Calculated properties

[HSEsol] baddeleyite (ZrO2), F dopant on an O site neighboring an Y dopant on a Zr site, lowest-energy structure taken separately for each charge (remark: one charge would lose its carrier to a band; not checked against measurements): transition level above valence band (0/-1) = 5.23 eV, pressure coefficient of the transition level's height above the valence band (0/-1) = 25 meV/GPa, pressure coefficient of the transition level's depth below the conduction band (0/-1) = -18 meV/GPa
[HISS] O_i near the a-SiO2/a-InGaZnO4 interface, site 4.7 Å deep on the a-InGaZnO4 side of interface 1, coordination 1 Ga + 1 In + 1 O for q = +2, 2 Ga + 2 In for q = -2 (remark: one site in one model; a metastable level in HSE06; includes a wider rearrangement of the stack; not converged with the cell's size; the same calculation in HSE06 missed its lab check): transition level above valence band of amorphous InGaZnO4 (-1/-2) = 1.78 eV